{"formula": "(010) Cu2HgSiS3Se surface", "sg": "#8", "case": "t_film = 15.5 Å", "xc": "GGA-PBEsol", "specific surface energy [J/m^2]": 0.51}
{"formula": "Ag2InGaSe2Te2", "sg": "C2", "case": "(100) surface, 9.3 Å film", "xc": "GGA-PBEsol", "remark": "doubtful: the cells may differ in a second way, such as a distortion that only some of them made, so their differences needn't come from the stated change", "specific surface energy [J/m^2]": 0.44}
{"formula": "(11-20) wurtzite cadmium oxide surface", "case": "t_film = 14.5 Å", "xc": "HSE06 hybrid DFT", "specific surface energy [J/m^2]": 0.83, "expt.": "CdO (Fm-3m): mean surface energy = 0.5 J/m² (rough surface enthalpy from heat of dissolution of powder, heat of solution calorimetry)"}
{"formula": "(11-20) Mn2AuC surface", "sg": "#166", "case": "t_film = 8.6 Å", "xc": "GGA-PBEsol", "specific surface energy [J/m^2]": 2.18}
{"formula": "HgS", "sg": "Pmmn", "case": "(100) surface, 8.4 Å film", "xc": "HSE06 hybrid DFT", "specific surface energy [J/m^2]": 0.17}
{"formula": "(11-20) Ti2Mo3 surface", "sg": "#166", "case": "t_film = 13.2 Å", "xc": "PET-OMat-S (machine-learned potential)", "specific surface energy [J/m^2]": 2.23}
{"formula": "(110) MnRhPtAl surface", "sg": "#216", "case": "t_film = 4.3 Å", "xc": "GGA-PBEsol", "specific surface energy [J/m^2]": 1.90}
{"formula": "(110) Mg3AuZn2 surface", "sg": "#123", "case": "t_film = 9.3 Å", "xc": "r2SCAN meta-GGA", "remark": "doubtful: the cells may differ in a second way, such as a distortion that only some of them made, so their differences needn't come from the stated change", "specific surface energy [J/m^2]": 0.82}
{"formula": "(110) RuPdGa2 surface", "sg": "#123", "case": "t_film = 8.6 Å", "xc": "DFT-LDA", "remark": "doubtful: it includes the strain energy of another functional's geometry", "specific surface energy [J/m^2]": 1.73}
{"formula": "(010) Sr5SnSe6 surface", "sg": "#12", "case": "t_film = 6.5 Å", "xc": "HSE06 hybrid DFT", "remark": "doubtful: it includes the strain energy of another functional's geometry", "specific surface energy [J/m^2]": 0.80}
{"formula": "(010) Ni2SnSb surface", "sg": "#57", "case": "t_film = 10.2 Å", "xc": "r2SCAN+rVV10", "remark": "doubtful: it includes the strain energy of another functional's geometry", "specific surface energy [J/m^2]": 1.37}
{"formula": "(110) TiVCoAl surface", "sg": "#216", "case": "t_film = 10.5 Å", "xc": "r2SCAN+rVV10", "specific surface energy [J/m^2]": 2.64}
{"formula": "(100) AlB2PAs2 surface", "sg": "#44", "case": "t_film = 5.3 Å", "xc": "r2SCAN meta-GGA", "specific surface energy [J/m^2]": 1.16}
{"formula": "(100) Pd2PtSn2 surface", "sg": "#36", "case": "t_film = 8.6 Å", "xc": "HISS", "remark": "doubtful: it includes the strain energy of another functional's geometry", "specific surface energy [J/m^2]": 1.34}
{"formula": "Ag2ZnF5", "sg": "Cmcm", "case": "(010) surface, 10.8 Å film", "xc": "r2SCAN meta-GGA", "specific surface energy [J/m^2]": 0.22}
{"formula": "(0001) MoZn3 surface", "sg": "#194", "case": "t_film = 4.4 Å", "xc": "HSE06 hybrid DFT", "remark": "doubtful: it includes the strain energy of another functional's geometry", "specific surface energy [J/m^2]": 1.67}
{"formula": "(110) Y2PtAg surface", "sg": "#123", "case": "t_film = 7.4 Å", "xc": "HSEsol", "remark": "doubtful: it includes the strain energy of another functional's geometry", "specific surface energy [J/m^2]": 1.13}
{"formula": "(100) Cs2AgCuBr6 surface", "sg": "#139", "case": "t_film = 7.4 Å", "xc": "GGA-PBEsol", "specific surface energy [J/m^2]": 0.16}
{"formula": "CsKAgSb", "sg": "Ama2", "case": "(110) surface, 10.2 Å film", "xc": "r2SCAN+D3(BJ)", "specific surface energy [J/m^2]": 0.50}
{"formula": "(010) ScAgF4 surface", "sg": "#14", "case": "t_film = 12.9 Å", "xc": "r2SCAN meta-GGA", "specific surface energy [J/m^2]": 0.68}
{"formula": "(110) ZrRhCuIn surface", "sg": "#216", "case": "t_film = 4.5 Å", "xc": "GGA-PBEsol", "specific surface energy [J/m^2]": 1.62}
{"formula": "(10-10) VNi3 surface", "sg": "#194", "case": "t_film = 8.5 Å", "xc": "MEAM (force field)", "specific surface energy [J/m^2]": 1.94}
{"formula": "(11-20) Ag4CuIn3 surface", "sg": "#156", "case": "t_film = 7.7 Å", "xc": "SevenNet-0 (machine-learned potential)", "specific surface energy [J/m^2]": 0.41}
{"formula": "(110) Ag7Al3 surface", "sg": "#25", "case": "t_film = 7.1 Å", "xc": "EAM (force field)", "specific surface energy [J/m^2]": 0.94}